Simulation summary

Crystal & Space group & Case & Method & Result \\
\hline
AgSn$_2$ & P6$_3$/mmc, no. 194 & using the AgIn$_2$ cell parameters & HSE06 & density of states within about 0.2 eV of the Fermi level 0.364 states/eV per atom \\
LaSnC & P4/nmm, no. 129 & - & r²SCAN & density of states within about 0.2 eV of the Fermi level 0.632 states/eV per atom; Drude plasma energy (mean over directions) 5.001 eV; Drude plasma energy (in the basal plane) 5.784 eV; Drude plasma energy (along c) 2.850 eV; resistivity times mean free path, ρλ (mean over directions) 13.55 10⁻¹⁶ Ω m²; resistivity times mean free path, ρλ (in the basal plane) 10.50 10⁻¹⁶ Ω m² \\
Zr$_2$MoC$_2$N & P-3m1, no. 164 & - & PBEsol & density of states within about 0.2 eV of the Fermi level 0.367 states/eV per atom; shear modulus (Hill average) 177.8 GPa; Young's modulus (Hill average) 440.2 GPa; elastic constant C11 491.0 GPa; elastic constant C12 147.6 GPa; elastic constant C13 189.9 GPa \\
Ag$_3$CuAl$_4$ & P4/mmm, no. 123 & using the Ru$_3$CuAl$_4$ cell parameters & MS-B86bl & density of states within about 0.2 eV of the Fermi level 0.286 states/eV per atom \\
Nb$_2$Mo$_4$IrGa & Pm, no. 6 & - & SOGGA11 & density of states within about 0.2 eV of the Fermi level 1.089 states/eV per atom \\
omega-Ta & - & - & HSE06 & density of states within about 0.2 eV of the Fermi level 0.785 states/eV per atom; mean Fermi velocity 5.399 10⁵ m/s \\
CaNiPb & P4/nmm, no. 129 & - & HSE06 & density of states within about 0.2 eV of the Fermi level 0.561 states/eV per atom \\
Sr$_2$AgGa & Amm2, no. 38 & - & PBEsol & density of states within about 0.2 eV of the Fermi level 0.787 states/eV per atom; mean Fermi velocity 3.908 10⁵ m/s; shear modulus (Hill average) 12.47 GPa; Young's modulus (Hill average) 32.96 GPa; Drude plasma energy (mean over directions) 3.814 eV; resistivity times mean free path, ρλ (mean over directions) 16.72 10⁻¹⁶ Ω m² \\